Calculated properties

Ba<sub>3</sub>Sn<sub>2</sub>GeF<sub>18</sub> in R32 was studied in GGA-PBEsol, where its E<sub>f</sub> equals -3.07 eV per atom. ScAgLiAl in F-43m was studied in MACE-MPA-0 (machine-learned potential), where its E<sub>f</sub> equals -0.30 eV per atom. Within r2SCAN+D3(BJ), InGeTe<sub>3</sub> in R-3 is found to have an E<sub>f</sub> of -0.27 eV per atom. Zr<sub>2</sub>AgAuCd<sub>4</sub> in Amm2 was studied in MACE-MPA-0 (machine-learned potential), where its E<sub>f</sub> equals -0.16 eV per atom.